## GaNbO4 (space group F-43m)
PBEsol results
Poisson's ratio (Voigt–Reuss–Hill average): 0.413
longitudinal wave velocity of the polycrystalline aggregate: 6.736 km s⁻¹
S-wave velocity of the polycrystalline material: 2.597 km s⁻¹
θ_D from elastic constants: 300.1 K

## Ga₂Sb₄N₃As₃ (space group Pmm2, No. 25), lattice parameters set to Ga₂Al₄N₃As₃ values
r²SCAN results
⟨d_NN⟩: 2.077 Å
average distance from the Sb site to its first coordination shell: 2.037 Å

## In₃Al₃As₂Sb₄ (space group P3m1, No. 156)
r2SCANh+SOC results
calculated direct gap E_g,dir: 0.178 eV

## TiWGe₄ (space group F222, No. 22)
PBEsol results
ρ(300 K): 52 μΩ cm